DFT results

DFT-r2SCAN gives HfCu6Si2 (space group P4/mmm) a L* value of 75, a CIELAB red-green coordinate a* of 6, a CIE b* of -1 and a CIELAB chroma of 6.
DFT-r2SCAN gives monoclinic YGa4 (space group P2_1/m) an average net Bader charge per Y atom of 1.62 e and an average net Bader charge per Ga atom of -0.40 e.
DFT-r2SCAN gives hexagonal Ba5Re3O15(NO3) (space group P6_3cm) a mean Ba Bader volume of 23.7 Å^3, a mean Re Bader volume of 10.4 Å^3, a mean N Bader volume of 6.3 Å^3 and a mean O Bader volume of 14.9 Å^3.
DFT-r2SCAN predicts that CrB-type SrGe (space group Cmcm) has a real part of the dielectric function at 633 nm of 15 and an imaginary part of the dielectric function at 633 nm of 7.0.